DFT results

low-density amorphous InGaZnO4 (5.53 g/cm³), O atom (neighbours Ga at 1.88 Å (which has 4 O), Zn at 1.91 Å (5 O), In at 2.06 Å (5 O); 2.45 Å from the defect) at an O vacancy holding one H (charge -1; as H on metal; the missing O was bonded to 1 In, 1 Ga and 2 Zn; nearest metals Zn at 1.9 Å, Ga at 1.9 Å, In at 2.3 Å, Zn at 2.4 Å and Ga at 3.5 Å) by r2SCAN ΔSCF (remark: not checked against measurements; a learned potential made the glass; it may ionize in a larger cell; metals trap two of the electrons, and in HSE06 such forms are almost never as stable as charge +1; without the cell's charged background, about 0.2 eV higher per unit of positive charge) -> core-level O 1s binding-energy shift (relative to its element's mean in the defect-free film) -0.47 eV
α-quartz SiO2 (space group P3221), point defect Au_Si, charge -1, atom: O with 1 Si at 1.60 Å and 1 Au at 1.95 Å, 1.9 Å from the defect by HSE06 ΔSCF on r2SCAN geometries (remark: such values missed their lab check) -> core-level O 1s binding-energy shift (relative to the perfect crystal) -2.46 eV